First-principles data

According to LAK on r2SCAN geometries, a Zn atom (bonded to 5 O; to 4 O without the defect; 3.73 Å from the defect) at interstitial H (charge -1; as a hydroxyl; nearest metals Ga at 2.4 Å, Zn at 2.5 Å, Zn at 2.6 Å, In at 2.7 Å and In at 2.8 Å) in amorphous phase of InGaZnO<sub>4</sub> (3 K/ps quench) (remark: such values missed their lab check; a learned potential made the glass; metals trap two of the electrons, and in HSE06 such forms are almost never as stable as charge +1; includes a lasting rearrangement of the glass; the sign means little, as η is near 1) has a quadrupole coupling C_Q of ⁶⁷Zn of -10.0 MHz.